otherwise bare Si(001)-(2×1), reaction H* + Br* → HBr(g) (recombinative desorption) at neighbouring atoms of two dimers in one row (Si-H and Ge-Br), surface supercell of 2.36 nm²
functional: RPBE//r²SCAN+rVV10
remark: not checked against measurements; a state with two lone dangling bonds may have a lower, spin-polarized form
reaction energy to the separated products: 1.54 eV

the sublimation Ga2(OtBu)6(s) → Ga2(OtBu)6(g), molecular crystal, space group P-1, 1 formula unit per primitive cell, hypothetical packing copied from the In analogue, an ordered model of a disordered crystal
functional: rev-vdW-DF2
remark: this method missed its lab check on differences between like compounds; probably too high, as the crystal has no thermal expansion or disorder
entropy change from crystal to vapour at 298 K and a pressure of 1 bar: 256 J/(mol K)

gaseous MoO(NH2), name: amidooxomolybdenum
functional: ωB97X-D3(BJ)
q_Hirshfeld(Mo): 0.54 e
q_Hirshfeld(O): -0.39 e
Hirshfeld charge on the NH2 ligand: -0.15 e
Hirshfeld atomic spin population of molybdenum: 2.89
Hirshfeld atomic spin population of oxygen: 0.04
Hirshfeld spin density on the amido ligand: 0.07

the reaction CH2CHC* → CHCHC* + H* on Si-terminated C49-TiSi2(021) (axes a < c < b)
functional: optB88-vdW//rev-vdW-DF2
remark: the same calculation in rev-vdW-DF2 missed its lab check
forward activation barrier from the adsorbed reactant: 0.99 eV

gas-phase dissociative electron attachment e⁻ + ZnH(OSiMe3) → Zn(OSiMe3) + H⁻
functional: PBE0-D3(BJ)//ωB97X-D3(BJ)
remark: not checked against measurements
0 K thermochemical limit for the reaction: 2.77 eV

the reaction CH3OH* → CH2OH* + H* on Mo/N-terminated β-Mo2N(001)
functional: harmonic transition-state theory on RPBE//rev-vdW-DF2
decadic logarithm of the forward rate coefficient in s⁻¹ at 200 °C: 2.1
decadic logarithm of the forward rate coefficient in s⁻¹ at 300 °C: 3.8
decadic logarithm of the forward rate coefficient in s⁻¹ at 400 °C: 5.0
log10 of the reactive sticking probability at 300 °C: -10.0

4H-SiC [#186], silver at the silicon position (Ag_{Si}), substitutional site 2b, coordination number 4 with C ligands, mean bond length at the site 1.89 Å
functional: DD-RSH-CAM
shortest Ag–C bond length, q = +2: 2.13 Å
off-centre displacement of the Ag atom at charge +2: 0.03 Å
shortest Ag–C bond length, q = +1: 2.13 Å
off-centre displacement of the Ag atom at charge +1: 0.01 Å
shortest Ag–C bond length, q = 0: 2.15 Å
off-centre displacement of the Ag atom at charge 0: 0.01 Å

amorphous SiO2 with 4.1 OH/nm², reaction O-[C3H9Si]* + MoO2Cl2 → O-MoOCl2(O[C3H9Si])* at a full inhibitor layer of hexamethyldisilazane (bound by SiMe3(NHSiMe3) + H* → SiC3H9* + SiC3H11N; 2.8 per nm²), supercell area of 1.45 nm²
functional: HSE06-D3(BJ)//r²SCAN+rVV10
remark: not checked against measurements; one patch of a glass that a learned potential made; the slab has a lower form
apparent barrier (transition state vs. separated reactants): 1.06 eV
energy barrier with respect to the adsorbed state: 1.61 eV
reaction energy before product desorption, relative to the separated reactants: -0.41 eV

Al at the Σ = 9 (114)[1-10] symmetric tilt grain boundary in bcc Mo, solute in place of Mo, solute density per area 4.75 nm⁻²
functional: r²SCAN + Landauer transport
remark: this method missed its lab check on pure metals' clean boundaries; may not be converged
change in specific resistance relative to the clean grain boundary: 0.201 fΩ m²
specific resistance: 1.09 fΩ m²
1 − T̄ (T̄ = mean electron transmission probability): 57.3 %
Landauer conductance per unit area: 0.5251 ×10¹⁵ S/m²

bare Al(111) surface, Zr atom (bonded to 4 Cl, and to 4 Al of the surface) of intact adsorbed ZrCl4, 0.91 nm⁻² coverage
functional: r²SCAN ΔSCF on r²SCAN+rVV10 geometries
remark: its lab check passed, but had no case like this; its calibration, in a metal, may not carry over; less sure for a transition metal in a compound
Zr 3d5/2 core-level binding energy relative to EF (calibrated against one experimental peak): 180.35 eV

bare Cu2O(111), ordered monolayer of the thiol C6HF5S (R-SH → RS* + H*, R = pentafluorophenyl, H* on a surface anion), 3.23 molecules per nm², 2 per cell
functional: optB88-vdW on rev-vdW-DF2 geometries
remark: not checked against measurements; a non-stoichiometric surface may be more stable; the molecules pull a cation off the surface, and may etch it
monolayer formation energy per molecule from the uncoated substrate and the vapor (negative values favorable): -2.37 eV

the gas-phase dissociation MoO(OEt) → MoO + OEt
functional: PBE0-D3(BJ)//ωB97X-D3(BJ)
remark: not checked against measurements; a structure keeps a stray imaginary mode
bond dissociation energy (BDE) at 0 K: 4.32 eV

initially bare β-Si3N4(10-10), after replacing 6.0 N per nm² by 3 F each, 1.32 nm² cell
functional: r²SCAN+rVV10
remark: a rebuilt layer, which a real surface needn't reach
mean net Bader charge before modification, lifted surface Si atoms bonded to 1 added F atoms: 3.20 e
⟨q_Bader⟩ after modification, lifted surface Si bonded to 1 added F: 3.26 e
mean intact Si–N back-bond length prior to modification for a raised surface Si atom that binds 1 added F: 1.698 Å
final mean length of the Si–N back bonds that survive modification, for surface Si lifted and bonded to 1 added F: 1.728 Å

dissociation of adsorbed CH2C(CH2)NH2 into adsorbed CH2C(CH2)NH and an adsorbed H atom on Ni-terminated δ-Ni2Si(100) (axes b < a < c)
functional: optB88-vdW//rev-vdW-DF2
remark: the same calculation in rev-vdW-DF2 missed its lab check
forward activation barrier from the adsorbed reactant: 1.38 eV

SiH2(GeH3)-GeH3 + ClO⁻ reaction in aqueous solution (Si–Ge bond oxidation, SiGe cluster model), explicit solvation by 3 extra waters, 1 molar etchant, oxidation in more than one elementary step
functional: ωB97M-V/SMD//B3LYP-D4
remark: this method missed its lab check; ωB97M-V's barriers for Ge and SiGe are far above those from measured etch rates
gas-phase electronic contribution to ΔG‡ at 25 °C: -64.5 kJ mol⁻¹
solvation contribution to the Gibbs free energy of activation (implicit solvent, 25 °C): 62.7 kJ mol⁻¹
ZPE contribution to ΔG‡ at 25 °C: 7.3 kJ mol⁻¹
thermal enthalpy contribution to the Gibbs free energy of activation at 25 °C: -0.4 kJ mol⁻¹
entropy correction (-TΔS) to the Gibbs activation energy at 25 °C: 55.3 kJ mol⁻¹

(100) surface of β-ZrF4, reaction Zr* + F* + NH3(g) → Zr(NH2)* + HF(g) at a top Zr atom (originally bonded to 6 F), cell area 1.54 nm²
functional: r²SCAN+rVV10
remark: not checked against measurements
energy of reaction for ligand uptake: 0.89 eV

NH2/NH3-terminated AlN(0001) (75%/25% of top-layer Al sites) after N-H* + MoOCl4 → N-MoOCl3* + HCl, reaction MoOCl3* + H2 → MoHCl3(OH)*, supercell area of 1.00 nm²
functional: r²SCAN+rVV10
remark: not checked against measurements; the polar slab has an unscreened field; the precursor's own reaction is doubtful; the reference surface relaxed to a lower form
energy barrier with respect to the adsorbed state: 2.00 eV
apparent barrier (transition state vs. separated reactants): 1.93 eV
reaction energy before product desorption, relative to the separated reactants: 0.58 eV

sinoite (Si2N2O), nitrogen vacancy (V_{N}), most stable geometry for each charge state
functional: DD-r²SCAN
remark: not checked against measurements
defect relaxation volume in charge state +1 at EF = E_VBM: -8.1 Å3
ΔV_rel (q = +1, EF = EC): 2.0 Å3
sensitivity of the defect formation energy to biaxial tensile strain in the (001) plane, charge state +1, electron chemical potential at the VBM: 117 meV/%
rate of change of formation energy with axial tensile strain, stress applied along [100] only, charge +1, electron chemical potential at the valence band maximum: 46 meV/%

β-Ga2O3 [#12], oxygen self-interstitial (O_{i}), charge -1, spin 1/2, about Ci symmetry, nucleus: O with 3 Ga at 1.87 to 1.93 Å and 1 O at 2.13 Å, 2.13 Å from the atom with the most spin, mean of 2 alike
functional: HSE06
remark: this charge is never the stable one
¹⁷O A-tensor eigenvalue of smallest magnitude: -22.2 MHz
intermediate-magnitude principal value of the ¹⁷O hyperfine tensor: -22.6 MHz
principal component of A(¹⁷O) with the largest absolute value: -112 MHz
core contribution to the ¹⁷O Fermi contact term: 25.0 MHz

rhombohedral (R3m) InGaZnO4 in which 6.25% of the Ga is replaced by Hf ([Hf] = 7.7×10²⁰ cm⁻³), crystalline, separate Ga and Zn layers, periodic dopants (q = 0), undoped r2SCAN cell, w/o SOC
functional: TASK on r²SCAN geometries
remark: the same calculation in HSE06 missed its lab check
calculated doping-induced band gap change between the host-like band edges: 0.024 eV

FE KNbO3 (tetragonal, P4mm, (001) orientation) between the Ni-terminated faces of two NiAl(001) electrodes shorted together, film: 17 cation layers, termination: KO, electrodes: NiAl (CsCl prototype) strained to the film, model: abrupt single-domain
functional: r²SCAN+rVV10
remark: not checked against measurements; a band edge is near the Fermi level in r2SCAN+rVV10, so carriers may spill into the film
out-of-plane polarisation at the film centre normalised to the bulk value: 68 %

the reaction CH3C(CH)NC(CH3)NC(CH2)CH2* + O* → CH3C(C)NC(CH3)NC(CH2)CH2* + OH* on Cu(111)
functional: harmonic transition-state theory on optB88-vdW//rev-vdW-DF2
remark: the same calculation in rev-vdW-DF2 missed its lab check on barriers
log10(kf/s⁻¹) at 200 °C, per site at unit coverages: 0.2
log10(kf/s⁻¹) at 300 °C, per site at unit coverages: 2.5
log10(kf/s⁻¹) at 400 °C, per site at unit coverages: 4.1
common logarithm of the rate constant of the back reaction in s⁻¹ per site, at 300 °C and unit coverages: 6.2

aqueous [Cr(C2H3N3)(OH)(H2O)4]²⁺, octahedral, quartet, ligand bound by 1 ring N, protonated at ring N; ligand, in any protonation state: 1,2,4-triazole
functional: ωB97M-V/SMD//B3LYP-D4 with no outer waters
ε_HOMO: -10.279 eV
LUMO eigenvalue (state may have diffuse character): 0.263 eV
solvation energy ΔE_solv in implicit solvent: -861.4 kJ mol⁻¹
μ (center-of-mass origin): 5.55 D

gaseous AlH(NH2), name: amidohydridoaluminium
functional: ωB97M-V without VV10//ωB97X-D3(BJ)
magnitude of the dipole moment: 0.99 D

Si40O40N18C10H14 model of amorphous SiOCN with 11 at.% hydrogen, one Ar atom, at the bottleneck of one simulation cell, in a ring of 9 Si, 6 N and 3 O atoms, centered 1.59 Å from the nearest atom of the unperturbed glass, shortest contact Ar–H 2.31 Å
functional: transition-state theory on r²SCAN+rVV10
remark: not checked against measurements; the glass is a bond-switching model; may hold only below about 10^5 Pa; uncertain by an order of magnitude or more; a real film may be far more permeable
log10 permeability coefficient (mol m⁻¹ s⁻¹ Pa⁻¹) for that cell at 25 °C, dilute gas: -32.1

initially bare TiN(111), ending in Ti, after replacing 1.1 N per nm² by 3 Cl each, cell area 0.93 nm²
functional: r²SCAN+rVV10
remark: its electronic state is in doubt
E_vac − EF: 4.28 eV
change in surface work function compared with the surface before modification: -0.29 eV

Σ9 (114)[1-10] symmetric tilt grain boundary in L12 Al3Sc
functional: PBEsol
remark: not checked against measurements
grain-boundary energy, γGB: 0.854 J m⁻²

a free-standing (001) film of 6 cation layers cut from tetragonal (P42/nmc) ZrO2, indexed on a 3.6 × 3.6 × 5.2 Å cell, 1×2 cell, bare
functional: r²SCAN on r²SCAN+rVV10 geometries
remark: not checked against measurements
surface energy γ (mean of both faces): 1.4 J m⁻²
energy difference E − Em (m: bulk monoclinic P21/c phase): 451.6 meV per cation
energy of the parent bulk crystal relative to the bulk monoclinic (P21/c) phase: 79.8 meV per cation
absolute difference in E_vac between the top and bottom surfaces: 0.00 eV

tetragonal (P42/nmc) HfO2 with Y on 6.25% of the cation sites and compensating vacancies on 1.56% of the O sites, clamped to the polar phase's (111) plane at -2% biaxial strain, in its own lowest orientation, one quasi-random Hf30Y2O63 cell
functional: r2SCAN
remark: not checked against measurements; the tetragonal cell is distorted, and is tetragonal only on average
shortest lattice parameter of the pseudocubic cell: 5.082 Å
intermediate-length cell edge in the pseudocubic setting: 5.104 Å
pseudocubic long-axis length: 5.239 Å

orthorhombic Cu3Ge, structure optimized with r2SCAN, axes chosen so that b > c > a
functional: r²SCAN + Boltzmann transport with a constant mean free path
remark: this method missed its lab check
ordinary Hall effect (OHE) coefficient in a weak a-axis magnetic field at 295 K (negative for electrons): 1.92 ×10⁻¹⁰ m³/C
normal Hall coefficient at 295 K (low field along b, negative for n-type conduction): 0.796 ×10⁻¹⁰ m³/C
low-field ordinary Hall coefficient RH at 295 K for B ∥ c: 1.27 ×10⁻¹⁰ m³/C
orientation-averaged normal Hall coefficient at 295 K (low field, negative for n-type conduction): 1.33 ×10⁻¹⁰ m³/C

the reaction TaCl5* + SiCl3* → TaCl4* + SiCl4* on Si-terminated TaSi2(10-12)
functional: RPBE//rev-vdW-DF2
remark: the surface itself rearranges; the barrier may be far too high, as the path may not begin at the reactant's lowest pose; further bonds break past the saddle
activation energy relative to the separately adsorbed reactants: 2.11 eV

wz-AlN containing Mg and Zr at overall cation-site fractions of 25% and 25%, with the dopants arranged in unbroken columns along [0001], Al24Mg12Zr12N48 supercell, cell shape and volume relaxed to zero stress
functional: r²SCAN+rVV10
mean Bader charge on Al atoms: 2.49 e
mean Bader charge on Mg atoms: 1.70 e
mean Bader charge on Zr atoms: 2.30 e
mean Bader charge on N atoms: -2.25 e